HKMG stack (MoC gate, 2.8 nm HfO₂, 0.7 nm SiO₂ interlayer) with 1 Al at the cap plane, 3 atom(s) missing from the O plane, 4 missing from the contact plane and 3 N present in the second plane by PBEsol rigid separation → work of separation 8.46 J/m²
Pt-first type-A IrSi₂ contact to 3 × 10²⁰ cm⁻³ doped Si with 2/3 monolayer of Al in atomic plane 0 by PBE → work of separation 1.95 J/m², Fermi level's depth in the slab's own bands 0.00 eV, log10 of the p-type contact resistivity -9.13 Ω cm²
NbC on 2.8 nm HfO2 and 0.6 nm SiO2, oxygen plane with 3 N by GGA-PBE → work of separation 6.42 J/m²
Au Σ5(310) STGB with Y segregation by PBE → work of separation 1.76 J/m², segregation energy -1.05 eV per solute, segregation energy of the least bound solute -1.05 eV, boundary expansion 1.15 Å
Σ5(210) grain boundary in iridium with co-segregated boron and hafnium by PBE → work of separation 4.78 J/m², segregation energy -1.37 eV per solute, embrittling potency -0.175 eV per solute
NiSi2 on Si, type B, doped to 2.4 × 10²⁰ cm⁻³ by GGA-PBEsol → work of separation 2.64 J/m², Fermi level's depth in the slab's own bands 0.00 eV
W Σ5(210) with B by GGA-PBE → work of separation 5.53 J/m², segregation energy -4.45 eV per solute, embrittling potency -1.02 eV per solute, segregation energy of the least bound solute -4.45 eV
Ca3Si5 on Si, La first, 3/3 Sn in plane 1, doped to 3 × 10²⁰ cm⁻³ by GGA-PBE → work of separation 2.33 J/m²